Calculated properties

Calculations on GeMg2O4 (space group Fddd) with r²SCAN yield a C11 of 167 GPa, a C12 of 53.4 GPa, a C13 of 97.9 GPa, a C22 of 278 GPa, a C23 of 40.6 GPa and a C33 of 286 GPa.

With r²SCAN+rVV10, we obtain for C24H26N4O6S2 (space group P-1) a C44 of 7.6 GPa, a C55 of 3.8 GPa, a C66 of 12.6 GPa, a C14 of -3.7 GPa, a C15 of -3.2 GPa and a C16 of 1.9 GPa.

With r²SCAN, we obtain for Sr5Ge2As (space group I4/mcm) a C11 of 79.4 GPa, a C12 of 15.8 GPa, a C13 of 20.1 GPa, a C33 of 51.1 GPa, a C44 of 24.4 GPa and a C66 of 30.6 GPa.

With r²SCAN, we obtain for Cu2MgO4 (space group Cmcm) a C44 of 106 GPa, a C55 of 45.1 GPa and a C66 of 92.7 GPa.

Calculations on AgCa2La (space group P4mm) with r²SCAN yield a C11 of 48.9 GPa, a C12 of 14.0 GPa, a C13 of 18.6 GPa, a C33 of 35.0 GPa, a C44 of 17.5 GPa and a C66 of 13.0 GPa.

Calculations on CF3LiO3S (space group P2_1/c) with r²SCAN+rVV10 yield a C44 of 5.8 GPa, a C55 of 7.5 GPa, a C66 of 11.2 GPa, a C15 of -1.7 GPa, a C25 of -0.5 GPa and a C35 of 2.8 GPa.

Calculations on Y3Rh5Ga2 (space group P4/mbm) with r²SCAN yield a C11 of 197 GPa, a C12 of 93.9 GPa, a C13 of 106 GPa, a C33 of 207 GPa, a C44 of 58.7 GPa and a C66 of 69.4 GPa.

Calculations on P3S2TeY6 (space group C2/m) with r²SCAN yield a C46 of -8.5 GPa.

With r²SCAN, we obtain for CoI2O6 (space group P2_1) a C11 of 100 GPa, a C12 of 24.9 GPa, a C13 of 39.6 GPa, a C22 of 28.5 GPa, a C23 of 33.0 GPa and a C33 of 100 GPa.

Calculations on FeMgO14P4V (space group P1) with r²SCAN+U yield a C44 of 55.2 GPa, a C55 of 57.6 GPa, a C66 of 38.2 GPa, a C14 of 5.5 GPa, a C15 of -2.3 GPa and a C16 of 19.0 GPa.

With r²SCAN, we obtain for Ge6Hf2Nb (space group C222) a C44 of 86.7 GPa, a C55 of 90.8 GPa and a C66 of 110 GPa.

Calculations on Zr2Ru5InB2 (space group P4/mbm) with r²SCAN yield a C11 of 345 GPa, a C12 of 193 GPa, a C13 of 150 GPa, a C33 of 410 GPa, a C44 of 115 GPa and a C66 of 115 GPa.